First-principles data

Crystal	Case	Theory	Remark	Maximum Mo–Br bond distance in the adsorbate [angstrom]
MoBr₄ adsorbed on (112)-oriented, Si-terminated tetragonal MoSi₂ after prior adsorption of 8.1 Cl atoms/nm²	A = 1.24 nm²	rev-vdW-DF2	the surface itself rearranges; the layer has a lower arrangement that the search missed; may include a further rebuilding of the surface	2.40